DFT results

crystal; space group; functional; calculated energy band gap [eV]
Cu2NiMn3O8; R-3m; hybrid DFT (HSE06); 0.5
CdCs2H5Rb; I4/mcm; DFT (r2SCAN); 3.0